Calculated properties

Compound, Symmetry, Case, Theory, Remark, Result, expt.
magnesium fluorotitanate (MgTiF6), "P-31c, no. 163", uniaxial strain ∥ [0001]: -1.5%, HSE06, -, atomic volume 12.5 Å³ per atom, -
Cd3STe2, "Imm2, no. 44", -3% biaxial strain parallel to (001), DD-RSH-CAM, -, calculated minimum direct energy gap 1.369 eV, -
Si4SO7, "R3, no. 146", -, HSE06, doubtful: it includes the strain energy of another functional's geometry, formation energy per atom -1.92 eV atom⁻¹, -
carbon dioxide (CO2), "Cmce, no. 64", pressure: 0.5 GPa, r²SCAN+rVV10, -, a-axis length 5.202 angstrom; crystallographic density Dx 1.878 g/cm^3; average distance from each atom to its closest neighbor 1.160 angstrom; minimum first-shell coordination distance d_min of C 1.160 angstrom; maximum first-shell C–neighbour separation r_max 1.160 angstrom, "CO2 (dry ice, Pa-3) at ambient pressure: density = 1560 kg/m³"
WRh2Al, "P4/mmm, no. 123", -2% biaxial strain parallel to (100), r²SCAN, -, average DOS within approximately ±0.2 eV of the Fermi level 0.265 states/eV per atom; average electron speed at the Fermi level 6.862 10⁵ m/s; E_strained − E_unstrained 19.32 meV atom⁻¹; average in-plane stress (σxx + σyy)/2 (tensile > 0) -11.65 GPa, -
C18H12N2Se2, "C2, no. 5", -, r²SCAN+D3(BJ), -, crystallographic density Dx 1.848 g/cm^3; average distance from each atom to its closest neighbor 1.193 angstrom; a-axis length 17.76 angstrom; cell length b 6.012 angstrom; c 7.687 angstrom; β (conventional cell) 114.9 deg, -
Sc3Ni2Cd, "P4/mmm, no. 123", -, HSEsol, without LO-TO splitting, highest phonon wavenumber at q = 0 (without LO–TO splitting) 290 1/cm, -
2H-SnS2, P-3m1, -, r²SCAN+D3(BJ), -, formation energy per atom -0.58 eV atom⁻¹, "formation enthalpy = -153.6 kJ/mol (hexagonal, 298.15 K)"
Ta3Mn8Hg, "P3m1, no. 156", -, PBEsol+DMFT, -, largest persistent d-electron local moment in the paramagnet 0.725 Bohr magnetons; max. instantaneous d moment 2.113 Bohr magnetons; mass enhancement m*/m 1.585, -
W3S2Se4, P3m1, +0.5% uniaxial strain along [11-20], sX-LDA, -, calculated band gap 1.00 eV, -
Mn4Ni5, I4/mmm, "+3% biaxial strain in the (001) plane, other dimensions held", PBEsol, not the ground state, average distance from each atom to its closest neighbor 2.493 angstrom; minimum first-shell coordination distance d_min of Ni 2.477 angstrom; maximum first-shell Ni–neighbour separation r_max 2.582 angstrom, -
Ru4Si3Ge, R3, -, r²SCAN, -, formation energy per atom -0.55 eV atom⁻¹, -